Computed values

YbBaPBr [R3m], -1.2% uniaxial strain along [0001] by PBE (remark: 4f levels left out) => computed band-gap energy 1.38 eV
Sc<sub>3</sub>GaO<sub>6</sub> [R3] by PBE0 => computed band-gap energy 6.95 eV
zinc-blende InP [F-43m] by HSE06 => computed band-gap energy 1.65 eV [experimental value: band gap 1.35 eV (cubic (-43m))]
Ca<sub>2</sub>PI [R-3m] by HSE06@PBE => computed band-gap energy 2.61 eV